DFT results

formula, space group, system, method, remark, result
ordered Sc0.5In0.25Ga0.25N, No. 25, -, DFT-PBE, -, volume 11.6 Å³/atom
ordered MgSi0.25Ge0.75N2, No. 1, -, DFT-PBE, doubtful, hole mass (harmonic mean over directions) 2.160 m_e
intermetallic Mn3Ag2Al5, No. 123, -, DFT (LDA), -, magnetic moment 0.63 μB/atom
GaAl4As5, Cm, -2% uniaxial strain along [001], PBE0@PBE, -, calculated smallest direct gap 2.965 eV